First-principles data

When a Cl atom (bonded to Si, and to Ir of the surface) of intact adsorbed SiMe2Cl2 on Ir(111) with one fcc-bound O atom per four top-layer Ir atoms (2×2 periodicity) (coverage 0.98 × 10¹⁴ cm⁻²) is calculated with r²SCAN ΔSCF on r²SCAN+rVV10 geometries (remark: its lab check passed, but had no case like this; at best metastable, as a reacted form is lower), the core-level Cl 2p3/2 binding energy (from the Fermi level, calibrated to one measured line) is 199.28 eV.